Calculated properties

PbI2 (space group I41/amd) | r2SCAN+rVV10 | ρ_calc: 5.88 g/cc | cohesive energy Ec: 2.68 eV atom⁻¹ [observed: PbI2 (CdI2 type, P-3m1): density 6.211 g/cm³ (X-ray density); PbI2 (P-3m1): cohesive energy 139.7 kcal/mol]
Fe5 H1 V3 (space group P4/mmm) | r²SCAN | calculated electronic band gap: 0.00 eV
Be2 Cu3 H1 (space group I4/mmm) | a learned potential, harmonic, on a structure that the potential relaxed and DFT didn't | lowest zone-center optical phonon frequency (MLIP, imaginary shown as negative): -4 1/cm | ML-potential frequency of the top Gamma-point phonon excluding the LO shift: 1394 1/cm | lowest vibrational wavenumber among modes that double the unit cell (machine-learned force field, negative when imaginary): -27 1/cm | wavenumber of the largest imaginary mode from a machine-learned force field (written as negative, 0 if absent): -27 1/cm | highest phonon wavenumber calculated with a machine-learning force field: 1399 1/cm
Au1 Hf3 N1 (space group Pm-3m) | r²SCAN | cell volume per atom: 16.9 Å³ per atom
BaTmCuFeO5 (space group P4mm) | r²SCAN | ρ_calc: 7.41 g/cc | decomposition energy (negative if stable): -5 meV atom⁻¹
TiTaH3 (space group Cmme) | r²SCAN | highest Γ-point phonon frequency without LO–TO splitting: 1495 1/cm | wavenumber of the softest optical phonon: 139 1/cm | H vibrational wavenumber (in phase with its own images): 1323 1/cm
Th3CO (space group P3m1) | r²SCAN | spectral width of the hyperbolic region: 0.00 eV | chroma C*: 7 | lightness L*: 78 | a* (+ red, − green): 0.00 | b* color value (+ yellow, − blue): 7 | minimum ħω_p over polarizations: 2.77 eV
Au2 Ba1 Si2 (space group I4/mmm) | PBEsol | ρ_calc: 9.47 g/cc | N(EF): 0.38 per eV per atom